Calculated properties

- AgLiCdSiS4 (space group I-4): r²SCAN strong-absorption onset (α = 10 μm⁻¹) 3.528 eV, optical reflectivity at a wavelength of 589 nm 17.92 %, refractive index at a wavelength of 589 nm 2.468, optical constant k at λ = 589 nm 0.000, refractive index at a wavelength of 193 nm 2.289, optical constant k at λ = 193 nm 1.401
- CaAg$_2$ZnF$_8$(010) (space group C2/m), 6.9 Å slab: GGA-PBEsol specific surface energy 0.38 J/m²
- YScGe$_2$ (space group Pmc2$_1$): r²SCAN cell parameter a 3.849 Å, lattice parameter b 5.618 Å, lattice constant c 7.754 Å
- In$_3$GaTeSe$_3$ (space group Pm), 2D sheet, 1 monolayer: MVS electron effective mass 0.49 m_0
- Na$_4$MoN$_2$SO (space group P1): r²SCAN electron effective mass 1.40 m_0
- 4Hb-TaS2 (space group P63/mmc): r2SCAN+D3(BJ) cell parameter a 3.341 Å, lattice constant c 23.76 Å [experiment: a = 3.332, c = 23.62 Å (4Hb)]
- potassium antimony hexafluoride(001) (space group Fm-3m), 13.6 Å slab: HSE06@PBE theoretical direct band gap 7.743 eV
- Fr2ThI6 (space group P-3m1), (10-10) surface, 14.5 Å film: HSE theoretical direct band gap 4.180 eV
- SnGe$_4$S$_2$Se$_3$ (space group R3m): MACE-MPA-0 (machine-learned potential) atomic volume 23.5 Å^3/atom
- CoPtZn$_2$(110) (space group Fm-3m), 6.2 Å slab: HSE net spin moment 0.47 Bohr magnetons per atom
- CsCaMnCl$_6$(100) (space group C2), 3.5 Å slab: DFT-LDA E$_{vac}$ − E$_{VBM}$ 6.83 eV
- Zr2N2O (space group I4/mmm), (100) surface, 12.0 Å film: HISS theoretical direct band gap 4.100 eV
- MgMnRhPt, (110)-oriented slab, slab thickness of about 9 Å: HSE electron work function 4.24 eV
- SrCF (space group C2/m): HSE cell parameter a 7.213 Å, lattice parameter b 4.106 Å, lattice constant c 7.241 Å, ρ 3.691 g cm⁻³, mean nearest-neighbor separation 2.081 Å, angle β between the conventional lattice vectors a and c 95.38 °
- iron(II) diphosphate(010) (space group P2$_1$/c), 9.8 Å slab: r²SCAN specific surface energy 0.64 J/m²
- La2RhCo3As4 (space group P-4m2), Sc substituting for La, 12.5% Sc: PBEsol+DMFT largest local d moment surviving at long times in the paramagnet 0.613 μB, largest instantaneous d-shell magnetic moment 1.514 μB
- FeSN (space group Pmn2$_1$): PBEsol+DMFT largest local d moment surviving at long times in the paramagnet 0.691 μB, largest instantaneous d-shell magnetic moment 1.641 μB, mass enhancement factor 2.941
- NiSe2O5 (space group C2/c), neutral O vacancy (site 2 of 3), 32-atom cell: PBEsol+U M$_{tot}$ per cell 0.000 μB, largest on-site spin moment 1.785 μB
- Pd$_3$Bi (space group Pmma): r²SCAN near-Fermi-level density of states (DOS, window half-width ≈ 0.4 eV) 0.485 states/eV per atom
- Rb4SSe (space group P4/mmm), (101) surface, 9.0 Å film: HSE theoretical direct band gap 2.502 eV
- AgGaP$_2$SeS$_5$ (space group P1): r2SCAN+D3(BJ) (remark: doubtful) hole effective mass (harmonic mean over directions) 1.078 m_0
- Cs$_3$FeBr$_5$ (space group I4/mcm), Te$_{Br}$ (next to 1 Fe), substitution level 1/20: r²SCAN substitutional energy 1.87 eV
- La$_5$ZnPb$_3$ (space group P6$_3$/mcm): r²SCAN elastic constant C$_{33}$ 57.58 GPa, elastic constant C$_{44}$ 21.96 GPa, ν$_H$ 0.312, v$_L$ (polycrystal) 3.119 km/s, transverse wave speed c$_T$ in a polycrystalline solid 1.629 km/s, θ$_D$ from the mean sound velocity 170.2 K
- V$_4$Ni$_2$Pd (space group Cmmm): mBEEF (remark: doubtful: it includes the strain energy of another functional's geometry) mixing energy relative to V$_4$Ni$_3$ and V$_4$Pd$_3$ in the P6/mmm structure 1.178 meV per atom